At the r²SCAN level, Hg₃SnF₆ [C2/m] shows a volumetric mass density of 7.78 g/cm³, an energy above the lowest-energy combination of other phases of -22 meV per atom and an atomization energy per atom of 2.93 eV per atom.